Simulation summary

1. MoW2Si6 [C222, #21]: r²SCAN Pugh's ratio B/G 1.40, longitudinal speed of sound 7.21 km/s, transverse speed of sound 4.36 km/s, average sound velocity 4.82 km/s, Debye characteristic temperature 605 K, κ_L,min 1.6 W m⁻¹ K⁻¹